Relaxed structures from a DFT study of Be on In's site next to a vacancy of P in InP (F-43m)

They can include metastable forms and reference structures, such as a clean host or a free molecule. Learned potentials proposed many of the starting structures, and made any amorphous part.

A periodic cell (BeIn127P127), relaxed in DD-r2SCAN (10.3% exact exchange):
255
Lattice="-11.784 11.784 11.784 11.784 -11.784 11.784 11.784 11.784 -11.784" pbc="T T T"
In 8.842 11.765 -8.842
P 10.322 10.283 -7.381
P 7.368 13.243 -7.367
In 17.674 5.888 -5.875
In 8.841 8.816 -5.902
In 14.726 8.837 -5.875
In 5.888 11.779 -5.888
In 11.777 11.774 -5.901
In 8.83 14.726 -5.889
P 10.325 7.322 -4.459
P 13.248 4.411 -4.386
P 4.432 7.368 -4.423
P 16.198 7.361 -4.409
P 7.369 10.3 -4.426
P 13.248 10.307 -4.415
P 10.303 13.247 -4.419
P 7.35 16.198 -4.413
In 2.95 5.898 -2.951
In 11.771 8.812 -2.96
In 11.77 2.932 -2.923
In 8.837 5.896 -2.949
In 14.727 5.889 -2.927
In 5.882 8.856 -2.938
In 2.925 11.835 -2.9
In 8.818 11.784 -2.94
In 5.86 14.736 -2.93
P 7.363 1.476 -1.471
P 13.262 1.466 -1.463
P 4.423 4.42 -1.48
P 10.303 4.425 -1.463
P 16.206 4.415 -1.465
P 1.475 7.37 -1.474
P 7.358 7.373 -1.476
P 13.253 7.369 -1.465
P 4.401 10.333 -1.464
P 10.301 10.303 -1.484
P 7.34 13.266 -1.465
P 4.376 16.215 -1.464
P 1.484 19.107 -1.464
P 1.46 13.325 -1.415
In 5.886 0.006 -0.003
In 11.787 -0.006 0.007
In 2.945 2.947 -0.007
In 8.831 2.95 0.007
In 14.739 2.934 0.01
In 20.616 2.939 -0.007
In 0.003 5.893 -0.002
In 5.887 5.899 0
In 11.771 5.902 0.01
In 2.935 8.85 0.006
In 8.794 8.876 0.005
In 11.777 11.778 -0.007
In 5.776 11.89 0.02
In 8.834 14.728 -0.003
In 5.905 17.651 -0.037
In 2.921 20.635 -0.037
In -0.006 11.863 0.084
In 2.628 15.093 0.088
In 0.362 17.358 0.089
P 4.23 13.431 1.425
P -1.3 18.961 1.425
P 7.37 -1.467 1.465
P 16.226 1.446 1.467
P 4.413 1.473 1.474
P 10.311 1.474 1.473
P 22.092 1.469 1.471
P 1.476 4.418 1.474
P 7.357 4.424 1.477
P 13.259 4.422 1.472
P 19.151 4.414 1.473
P -1.468 7.367 1.471
P 4.413 7.373 1.474
P 10.283 7.389 1.467
P 1.464 10.318 1.48
P 13.251 10.314 1.473
P 7.297 10.375 1.458
P 10.306 13.254 1.471
P 7.359 16.203 1.473
P 1.473 22.09 1.473
P -1.344 13.387 1.66
In 2.94 0 2.947
In 14.746 -0.014 2.948
In -0.001 2.944 2.946
In 5.886 2.948 2.948
In 11.786 2.948 2.947
In 17.679 2.935 2.944
In -2.939 5.891 2.94
In 8.823 5.909 2.948
In 14.735 5.897 2.944
In 11.773 8.842 2.944
In 5.857 8.88 2.945
In -2.914 11.817 2.944
In 8.818 11.789 2.942
In 2.853 11.884 2.935
In 5.856 14.716 2.902
In -2.847 17.583 2.935
In -0.015 20.586 2.902
In 5.914 -2.924 2.956
In 8.841 0.004 2.95
In 2.95 5.893 2.951
In -0.002 8.842 2.952
In 3.137 17.867 3.097
Be -0.354 14.377 3.305
P 1.283 13.385 4.301
P -1.346 16.013 4.301
P 7.359 -4.425 4.425
P 13.26 -4.412 4.431
P 4.412 -1.478 4.425
P 10.309 -1.479 4.418
P 16.227 -1.496 4.412
P 1.475 1.473 4.426
P 7.358 1.471 4.418
P 13.264 1.466 4.411
P -1.475 4.415 4.422
P 4.425 4.422 4.431
P 10.304 4.426 4.411
P 16.203 4.413 4.412
P -4.412 7.365 4.41
P 1.476 7.367 4.421
P 7.342 7.39 4.412
P 13.25 7.366 4.412
P -1.477 10.31 4.425
P 10.296 10.315 4.417
P 4.362 10.377 4.387
P -4.42 13.254 4.425
P 7.336 13.269 4.403
P 4.396 16.165 4.432
P -4.353 19.093 4.387
P 1.435 19.127 4.432
In 11.782 -5.882 5.903
In 8.838 -2.945 5.902
In 14.734 -2.933 5.906
In 5.893 0 5.902
In 11.787 -0.003 5.888
In 2.956 2.945 5.903
In 8.834 2.95 5.888
In 14.723 2.95 5.892
In 0.003 5.89 5.89
In 5.905 5.897 5.906
In 11.787 5.885 5.892
In -2.946 8.837 5.891
In 8.832 8.834 5.896
In 2.948 8.859 5.88
In -0.002 11.809 5.871
In 5.87 11.788 5.882
In 11.779 11.776 5.895
In -2.921 14.729 5.871
In 2.825 14.704 5.859
In 8.827 14.723 5.883
In -0.027 17.555 5.859
In -5.872 17.678 5.88
P 10.303 1.466 7.348
P 4.375 13.272 7.325
P 13.255 -7.363 7.367
P 10.315 -4.402 7.384
P 7.369 -1.469 7.376
P 13.264 -1.447 7.386
P 4.435 1.478 7.384
P 16.193 1.473 7.367
P 1.474 4.417 7.367
P 7.39 4.426 7.386
P 13.255 4.418 7.371
P -1.471 7.364 7.363
P 4.421 7.378 7.361
P 10.311 7.356 7.367
P -4.418 10.313 7.363
P 1.469 10.33 7.35
P 7.353 10.316 7.358
P 13.252 10.297 7.371
P 10.3 13.249 7.365
P -1.478 13.252 7.376
P -4.4 16.2 7.35
P 7.36 16.195 7.369
In 8.837 -5.887 8.842
In 5.895 -2.942 8.846
In 2.95 0 8.842
In -0.003 2.94 8.833
In 11.765 2.927 8.833
In -2.946 5.888 8.829
In 2.951 5.897 8.833
In 14.756 5.919 8.807
In -5.892 8.838 8.826
In 0.002 8.847 8.827
In 5.909 8.829 8.846
In -2.949 11.782 8.843
In 2.95 11.784 8.835
In 8.837 11.765 8.844
In -5.884 14.732 8.827
In 5.865 14.717 8.824
In 11.784 -2.911 8.865
In 8.846 0.008 8.854
In 5.926 2.947 8.865
In 8.889 5.871 8.884
In 11.789 8.806 8.854
P 10.309 -7.367 10.31
P 7.372 -4.411 10.318
P 4.427 -1.466 10.318
P 1.471 1.471 10.31
P -1.476 4.415 10.307
P 4.423 4.421 10.31
P 7.386 7.348 10.32
P -4.416 7.368 10.302
P 1.474 7.37 10.304
P -7.362 10.315 10.302
P -1.471 10.31 10.313
P 4.427 10.305 10.308
P 10.319 10.286 10.319
P 7.356 13.248 10.3
P 10.331 -1.422 10.355
P 7.416 1.494 10.355
P 10.378 4.406 10.369
In 5.899 -5.89 11.788
In 2.948 -2.939 11.788
In 8.851 -2.928 11.787
In 5.909 0.014 11.787
In 2.947 2.95 11.782
In 0.001 5.891 11.777
In 5.903 5.882 11.79
In 8.943 8.723 11.804
In -2.941 8.832 11.781
In 2.952 8.833 11.784
In 5.929 11.741 11.789
In 11.782 11.78 11.782
In 8.916 2.94 11.868
P -7.337 7.394 13.208
P 7.429 10.244 13.242
P 4.428 -4.41 13.257
P 7.388 -1.45 13.263
P 4.42 1.479 13.255
P 1.472 4.422 13.258
P 7.371 4.41 13.264
P -1.474 7.359 13.258
P 4.426 7.36 13.258
P 1.478 10.303 13.261
In 5.907 -2.931 14.727
In 2.944 0.007 14.724
In -0.003 2.945 14.73
In 5.896 2.945 14.736
In -2.947 5.887 14.731
In 2.947 5.896 14.735
In 0.001 8.833 14.732
In 5.933 8.804 14.729
P 4.419 -1.465 16.194
P 1.469 1.471 16.206
P -1.474 4.421 16.21
P 4.42 4.422 16.205
In 5.9 -5.896 17.659
In 2.941 -2.938 17.659
In 5.89 0.001 17.675
In 2.944 2.95 17.675
P 4.433 -4.405 19.114
P 4.417 1.475 19.147
In 2.941 0 20.613
In -0.006 2.944 20.617
P 1.469 1.471 22.091

A periodic cell (BeIn127P127, charge +2), relaxed in r2SCAN:
255
Lattice="-11.8135 11.8135 11.8135 11.8135 -11.8135 11.8135 11.8135 11.8135 -11.8135" pbc="T T T"
In 11.824 8.906 -8.871
In 8.859 11.82 -8.857
P 10.332 10.334 -7.379
P 7.379 13.289 -7.379
P 13.236 7.392 -7.347
In 8.863 8.836 -5.91
In 5.912 11.798 -5.911
P 10.35 7.338 -4.47
P 13.282 4.422 -4.401
P 19.207 4.416 -4.413
P 4.435 7.377 -4.433
P 16.241 7.382 -4.424
P 7.389 10.322 -4.436
P 13.275 10.347 -4.413
P 4.426 13.282 -4.429
P 10.332 13.289 -4.426
In 2.955 5.904 -2.955
In 8.862 5.899 -2.96
In 5.911 8.85 -2.958
In 11.807 8.827 -2.968
In 8.864 11.798 -2.959
In 5.952 14.751 -2.999
In 11.796 2.937 -2.934
In 14.766 5.907 -2.938
P 7.385 1.48 -1.479
P 13.291 1.472 -1.471
P 4.438 4.428 -1.485
P 10.332 4.431 -1.471
P 16.242 4.429 -1.471
P 1.475 7.378 -1.476
P 7.386 7.377 -1.482
P 13.289 7.382 -1.471
P 4.428 10.331 -1.475
P 10.338 10.318 -1.488
P 7.381 13.282 -1.474
P 4.46 16.283 -1.507
P 1.516 19.227 -1.507
In 3.273 14.441 -0.32
In 5.908 0.015 -0.002
In 11.815 -0.002 0.005
In 17.706 0.005 -0.006
In 2.958 2.96 -0.005
In 8.857 2.955 0.005
In 14.763 2.952 0.004
In 20.658 2.955 -0.009
In -0.002 5.903 0.004
In 5.907 5.904 -0.002
In 11.811 5.903 0.004
In 2.953 8.845 0
In 8.864 8.847 -0.006
In 5.937 11.769 0.001
In 11.814 11.799 -0.009
In -0.035 11.837 0.125
P 7.398 -1.462 1.463
P 13.29 -1.48 1.478
P 19.18 -1.466 1.491
P 1.473 -1.439 1.48
P 4.432 1.483 1.477
P 10.339 1.48 1.477
P 16.24 1.475 1.48
P 22.14 1.484 1.476
P 1.479 4.428 1.474
P 7.38 4.431 1.478
P 13.292 4.433 1.479
P 19.193 4.429 1.476
P 4.428 7.378 1.478
P 10.335 7.38 1.48
P 1.468 10.308 1.485
P 7.393 10.32 1.491
P 13.288 10.334 1.476
P 4.438 13.254 1.53
P 10.343 13.28 1.476
P -1.513 19.206 1.53
P -1.346 13.422 1.663
In 17.722 2.95 2.949
In 14.771 5.912 2.947
In 11.809 8.862 2.949
In 5.952 14.778 2.942
In 11.818 -2.952 2.957
In 5.952 -2.907 2.969
In 2.964 0.025 2.97
In 8.869 0.01 2.959
In 14.775 -0.015 2.952
In 0.002 2.956 2.951
In 5.908 2.958 2.957
In 11.816 2.956 2.951
In 2.949 5.903 2.955
In 8.845 5.915 2.952
In -0.017 8.841 2.97
In 5.872 8.875 2.959
In -2.931 11.836 2.958
In 2.828 11.837 2.987
In 8.866 11.813 2.957
In -2.931 17.596 2.987
Be -0.373 14.395 3.325
In 3.273 18.04 3.279
P 1.289 13.422 4.298
P -1.346 16.057 4.299
P 7.381 -4.433 4.438
P 13.286 -4.433 4.432
P 4.426 -1.478 4.438
P 10.332 -1.48 4.432
P 16.255 -1.496 4.429
P 1.477 1.484 4.44
P 7.379 1.473 4.432
P 13.29 1.467 4.423
P -1.474 4.43 4.427
P 4.426 4.427 4.432
P 10.326 4.431 4.423
P 16.245 4.43 4.424
P -4.428 7.386 4.427
P 1.477 7.378 4.434
P 7.364 7.395 4.429
P 13.289 7.386 4.424
P -1.482 10.334 4.435
P 10.335 10.333 4.434
P 4.384 10.377 4.417
P -4.433 13.285 4.435
P 7.38 13.286 4.434
P -4.391 19.152 4.417
P 4.438 16.19 4.466
In 11.814 -5.898 5.922
In 14.772 -2.967 5.902
In 8.864 -2.948 5.922
In -0.004 0.006 5.907
In 5.912 0.004 5.922
In 11.81 0 5.901
In -2.944 2.948 5.897
In 14.778 2.937 5.882
In 2.961 2.955 5.922
In 8.859 2.95 5.901
In 0.001 5.902 5.909
In 5.893 5.913 5.902
In 11.797 5.918 5.882
In -2.956 8.858 5.909
In 2.945 8.867 5.904
In 8.844 8.866 5.903
In -5.909 11.811 5.909
In -0.005 11.837 5.884
In 5.882 11.817 5.904
In 2.828 14.733 5.883
In -2.931 14.763 5.884
In -0.035 17.596 5.884
In -5.9 17.713 5.904
In 5.937 -5.908 5.951
In 2.951 -2.923 5.951
P 13.287 4.427 7.346
P 4.384 13.304 7.344
P 13.288 -7.383 7.387
P 10.338 -4.418 7.402
P 7.389 -1.471 7.398
P 13.275 -1.493 7.373
P 4.441 1.478 7.402
P 10.332 1.473 7.386
P -4.416 4.443 7.368
P 1.477 4.429 7.387
P 7.366 4.416 7.373
P -1.474 7.386 7.381
P 4.423 7.389 7.381
P 10.328 7.38 7.385
P -4.433 10.335 7.386
P 7.368 10.343 7.377
P 1.469 10.357 7.363
P -7.382 13.294 7.381
P -1.482 13.285 7.386
P 10.335 13.286 7.387
P -4.41 16.237 7.363
In 14.765 -0.044 8.83
In 11.824 2.964 8.815
In 8.815 5.905 8.83
In 14.756 5.896 8.797
In 0.001 8.873 8.848
In 11.797 8.906 8.814
In -5.895 14.768 8.848
In 5.872 14.761 8.845
In 11.809 -8.855 8.858
In 8.864 -5.901 8.874
In 5.911 -2.949 8.871
In 11.807 -2.938 8.894
In 2.958 0.005 8.874
In 8.863 0.003 8.884
In 0.004 2.95 8.858
In 5.921 2.948 8.894
In -2.939 5.909 8.859
In 2.95 5.909 8.859
In -5.905 8.862 8.858
In 5.896 8.865 8.856
In -8.859 11.829 8.859
In -2.956 11.811 8.862
In 2.945 11.816 8.853
In 8.844 11.818 8.855
P 13.289 -10.331 10.335
P 10.335 -7.387 10.34
P 7.386 -4.425 10.344
P 4.435 -1.474 10.344
P 13.236 1.441 10.328
P 1.473 1.475 10.34
P -1.471 4.43 10.335
P 4.424 4.429 10.338
P 10.3 4.376 10.328
P -4.424 7.388 10.333
P 1.474 7.392 10.328
P 7.377 7.382 10.339
P -7.38 10.344 10.333
P -1.474 10.339 10.335
P 4.423 10.34 10.332
P 10.328 10.335 10.34
P 7.364 13.292 10.325
P 10.35 -1.437 10.382
P 7.423 1.49 10.382
In 11.487 6.227 11.494
In 11.797 -11.788 11.802
In 5.907 -5.904 11.817
In 2.955 -2.952 11.817
In 8.862 -2.946 11.821
In 5.913 0.003 11.821
In -2.929 2.937 11.802
In 2.949 2.952 11.817
In -5.844 5.896 11.824
In 0.006 5.912 11.809
In 5.891 5.907 11.814
In -8.871 8.924 11.824
In -2.939 8.862 11.812
In 2.95 8.861 11.811
In 8.815 8.891 11.815
In 8.883 2.92 11.938
P 4.438 -4.421 13.292
P 10.332 -4.436 13.289
P 7.403 -1.456 13.297
P 4.424 1.473 13.289
P -4.393 4.427 13.293
P 1.474 4.433 13.288
P 7.354 4.422 13.298
P -7.354 7.414 13.251
P -1.471 7.386 13.291
P 4.424 7.382 13.291
In 8.857 -5.911 14.765
In 5.919 -2.941 14.766
In 2.948 -0.002 14.765
In 5.887 2.937 14.784
In 0.002 2.956 14.764
In -2.929 5.918 14.783
In 2.949 5.903 14.769
In 5.921 8.827 14.773
P 4.432 -1.474 16.24
P 1.476 1.48 16.241
P 4.424 4.431 16.248
P -1.47 4.431 16.254
In 5.908 -5.905 17.705
In 2.955 -2.952 17.705
In -0.006 0.01 17.71
In -2.948 2.95 17.721
In 2.948 2.955 17.723
P 4.434 -4.426 19.19
P 1.489 -1.462 19.182

A periodic cell (BeIn127P127), relaxed in r2SCAN:
255
Lattice="-11.8135 11.8135 11.8135 11.8135 -11.8135 11.8135 11.8135 11.8135 -11.8135" pbc="T T T"
In 8.864 11.795 -8.864
P 10.347 10.31 -7.399
P 7.386 13.277 -7.385
In 17.713 5.903 -5.896
In 8.864 8.839 -5.917
In 14.763 8.854 -5.896
In 5.903 11.808 -5.902
In 11.807 11.804 -5.916
In 8.852 14.763 -5.903
P 10.352 7.339 -4.471
P 13.281 4.422 -4.398
P 4.443 7.386 -4.434
P 16.238 7.379 -4.421
P 7.388 10.326 -4.437
P 13.283 10.33 -4.429
P 10.329 13.28 -4.43
P 7.369 16.239 -4.424
In 2.957 5.913 -2.958
In 8.86 5.911 -2.957
In 11.801 8.833 -2.969
In 11.799 2.94 -2.931
In 14.763 5.904 -2.935
In 5.897 8.877 -2.946
In 8.841 11.813 -2.947
In 2.933 11.866 -2.905
In 5.875 14.772 -2.937
P 7.382 1.479 -1.474
P 13.295 1.47 -1.467
P 4.435 4.431 -1.484
P 10.329 4.436 -1.467
P 16.247 4.427 -1.469
P 1.478 7.388 -1.478
P 7.377 7.391 -1.48
P 13.286 7.387 -1.469
P 10.328 10.328 -1.488
P 4.413 10.358 -1.467
P 7.359 13.298 -1.468
P 4.388 16.255 -1.467
P 1.488 19.155 -1.467
P 1.465 13.361 -1.414
In 5.901 0.006 -0.002
In 11.817 -0.006 0.007
In 14.776 2.942 0.01
In 20.667 2.947 -0.008
In 2.952 2.955 -0.007
In 8.854 2.957 0.007
In 0.003 5.908 -0.002
In 5.902 5.913 0
In 11.801 5.916 0.01
In 2.943 8.871 0.007
In 8.817 8.897 0.005
In 11.807 11.807 -0.008
In 5.794 11.916 0.02
In 8.856 14.766 -0.002
In 5.92 17.698 -0.038
In 2.93 20.687 -0.038
In -0.006 11.894 0.086
In 2.644 15.128 0.097
In 0.361 17.412 0.097
P 4.246 13.459 1.43
P -1.308 19.013 1.43
P 4.424 1.477 1.478
P 10.337 1.477 1.477
P 16.266 1.45 1.471
P 22.147 1.473 1.475
P 1.479 4.43 1.478
P 7.376 4.435 1.48
P 13.292 4.433 1.476
P 19.199 4.425 1.477
P -1.472 7.385 1.474
P 4.425 7.391 1.478
P 10.31 7.407 1.471
P 1.467 10.343 1.484
P 13.285 10.34 1.477
P 7.317 10.4 1.462
P 10.332 13.287 1.475
P 7.377 16.244 1.477
P 1.476 22.144 1.477
P -1.344 13.423 1.668
In -2.947 5.905 2.947
In 8.841 11.818 2.95
In 2.859 11.913 2.944
In 5.871 14.752 2.912
In -2.855 17.626 2.944
In -0.015 20.639 2.912
In 5.926 -2.934 2.964
In 2.947 -0.001 2.954
In 8.863 0.003 2.958
In 14.783 -0.014 2.955
In 17.723 2.943 2.952
In -0.001 2.951 2.953
In 5.901 2.955 2.956
In 11.815 2.955 2.955
In 2.957 5.908 2.958
In 8.845 5.923 2.955
In 14.772 5.912 2.951
In -0.002 8.864 2.96
In 5.872 8.902 2.953
In 11.802 8.864 2.952
In -2.92 11.847 2.952
In 3.121 17.888 3.075
Be -0.355 14.412 3.314
P 1.283 13.42 4.309
P -1.347 16.05 4.309
P 7.377 -4.437 4.436
P 13.293 -4.423 4.442
P 4.423 -1.482 4.436
P 10.334 -1.483 4.43
P 16.268 -1.499 4.424
P 1.478 1.477 4.437
P 7.377 1.475 4.43
P 13.297 1.47 4.423
P -1.479 4.426 4.434
P 4.437 4.433 4.442
P 10.33 4.437 4.423
P 16.244 4.424 4.423
P -4.423 7.384 4.421
P 1.479 7.385 4.432
P 7.36 7.408 4.424
P 13.283 7.384 4.423
P -1.48 10.336 4.436
P 10.323 10.34 4.428
P 4.373 10.403 4.398
P -4.432 13.287 4.436
P 7.356 13.301 4.415
P 4.402 16.207 4.436
P -4.364 19.141 4.398
P 1.439 19.17 4.437
In 11.811 -5.896 5.918
In 8.859 -2.952 5.917
In 14.771 -2.939 5.922
In 5.907 0 5.917
In 11.817 -0.003 5.904
In 2.963 2.952 5.918
In 8.857 2.957 5.904
In 14.759 2.957 5.907
In 0.004 5.905 5.905
In 5.92 5.911 5.922
In 11.817 5.9 5.907
In -2.953 8.859 5.906
In 2.955 8.881 5.895
In 8.854 8.857 5.911
In -5.908 11.814 5.906
In -0.001 11.84 5.885
In 5.885 11.818 5.897
In 11.809 11.806 5.91
In 2.831 14.741 5.87
In -2.928 14.766 5.885
In 8.85 14.761 5.898
In -0.026 17.599 5.87
In -5.886 17.723 5.895
P 4.385 13.306 7.342
P 13.288 -7.382 7.386
P 10.341 -4.413 7.403
P 7.388 -1.472 7.395
P 13.297 -1.45 7.406
P 4.447 1.482 7.403
P 10.33 1.471 7.369
P 16.234 1.477 7.386
P 1.478 4.428 7.386
P 7.41 4.437 7.406
P 13.288 4.429 7.39
P -1.475 7.382 7.381
P 4.432 7.397 7.379
P 10.337 7.374 7.386
P -4.429 10.339 7.382
P 7.372 10.342 7.376
P 13.285 10.323 7.389
P 1.473 10.357 7.368
P -1.482 13.285 7.394
P 10.326 13.283 7.383
P -4.411 16.24 7.368
P 7.376 16.236 7.385
In 14.793 5.933 8.83
In -5.907 8.861 8.848
In 0.001 8.869 8.849
In -5.898 14.769 8.849
In 5.879 14.755 8.845
In 8.858 -5.902 8.862
In 5.91 -2.95 8.867
In 11.814 -2.918 8.888
In 2.958 -0.002 8.862
In 8.868 0.009 8.876
In -0.003 2.947 8.855
In 11.796 2.936 8.858
In 5.941 2.954 8.888
In -2.953 5.903 8.852
In 2.959 5.911 8.855
In 8.912 5.887 8.908
In 11.818 8.829 8.876
In 5.923 8.851 8.868
In -2.956 11.811 8.865
In 2.957 11.814 8.857
In 8.859 11.795 8.866
P 10.333 -7.385 10.335
P 7.39 -4.421 10.344
P 4.438 -1.469 10.344
P 1.475 1.474 10.335
P -1.479 4.426 10.334
P 4.434 4.432 10.336
P -4.426 7.387 10.327
P 1.477 7.389 10.33
P 7.404 7.367 10.347
P -7.38 10.342 10.327
P -1.474 10.336 10.339
P 4.437 10.331 10.334
P 10.344 10.313 10.345
P 7.374 13.282 10.326
P 10.358 -1.424 10.382
P 7.436 1.498 10.382
P 10.407 4.419 10.399
In 5.914 -5.904 11.818
In 2.955 -2.946 11.818
In 8.874 -2.935 11.816
In 5.924 0.014 11.816
In 2.954 2.957 11.811
In 0.001 5.906 11.807
In 5.917 5.897 11.82
In 8.962 8.748 11.834
In -2.948 8.855 11.811
In 2.959 8.856 11.814
In 5.943 11.771 11.818
In 11.812 11.81 11.812
In 8.94 2.948 11.899
P -7.356 7.411 13.24
P 4.439 -4.42 13.291
P 7.407 -1.453 13.296
P 4.431 1.482 13.288
P 1.476 4.433 13.291
P 7.389 4.421 13.297
P -1.477 7.378 13.292
P 4.437 7.379 13.291
P -4.426 10.341 13.283
P 1.481 10.33 13.294
P 7.446 10.271 13.276
In 5.922 -2.938 14.764
In 2.951 0.007 14.761
In -0.003 2.953 14.767
In 5.91 2.952 14.773
In -2.955 5.901 14.768
In 2.954 5.911 14.772
In 5.948 8.826 14.766
In 0.001 8.855 14.769
P 4.43 -1.469 16.235
P 1.472 1.475 16.247
P 4.431 4.433 16.246
P -1.477 4.432 16.251
In 5.914 -5.91 17.704
In 2.949 -2.945 17.704
In 2.951 2.958 17.719
P 4.444 -4.416 19.163
P 4.428 1.479 19.195
In 2.949 0.001 20.665
In -0.007 2.951 20.669
P 1.472 1.475 22.147
